Simulation summary

| Formula | Space group | System | Functional | Result |
|---|---|---|---|---|
| HfTa5Mo4 | P4/mmm | (101) surface, 6.3 Å film | DFT (r2SCAN) | density of states within about 0.2 eV of the Fermi energy 1.092 states/eV per atom |
| KZnP | P63/mmc | (11-20) surface, 8.1 Å film | hybrid DFT (HSE06) | electron affinity 2.10 eV |